First-principles data

Crystal & Symmetry & Method & Result \\
\hline
Y2AgCu & P4/mmm & r²SCAN & density of states within about 0.2 eV of the Fermi level 0.579 states/eV per atom; mean Fermi velocity 5.838 10⁵ m/s; Drude plasma energy (mean over directions) 5.123 eV; Drude plasma energy (in the basal plane) 5.109 eV; Drude plasma energy (along c) 5.149 eV; resistivity times mean free path, ρλ (mean over directions) 12.21 10⁻¹⁶ Ω m² \\
ZrNb₂CN₂ & Imm2 & HSE06 & density of states within about 0.2 eV of the Fermi level 0.262 states/eV per atom \\